compound  space group  case  theory  remark  result
W2Mo2Te5SSe2  Cm, no. 8  -  rVV10  doubtful  effective mass of electrons 0.56 m_0
Fe2CoNi  P4/mmm, no. 123  -  LDA  -  net magnetic moment μ 1.16 μ_B/atom
SbB3N4  Pmm2, no. 25  with the lattice vectors of AlB3N4  PBE+D3(BJ)  -  mean nearest-neighbour (NN) spacing 1.489 Å; mean Sb-site bond distance (CN = 3) 1.823 Å
MgCdS2  P3m1, no. 156  at a pressure of 8 GPa  HSE06  -  theoretical Eg (direct) 3.552 eV
In3Al5Sb8  P3m1  -  PET-MAD-S 1.6 (machine-learned potential)  without LO-TO splitting  highest phonon wavenumber at q = 0 (without LO–TO splitting) 320 1/cm
TiSi2C2Sn  P3m1, no. 156  -  PBEsol  -  average volume per atom 14.2 Å³ per atom
Zr2PtNiSi4  Pm, no. 6  -  PBE  -  min. optical phonon freq. at Γ (imag. as negative) 79.30 1/cm
InGa3Al2N6  Cm, no. 8  (001) plane strained biaxially by -3%  PET-OMat-S (machine-learned potential)  -  E_strain 23.01 meV per atom; mean in-plane normal stress in the tension-positive convention -10.55 GPa